DFT results

With HSE06, we obtain for the (11-20) surface of IrRhCoNi (R3m) (7.9 Å film) a density of states N(E) averaged over approximately EF ± 0.2 eV of 0.367 states/eV per atom, a spin polarization P close to the Fermi level of -4.14 % and a maximum local spin moment of 2.266 Bohr magnetons.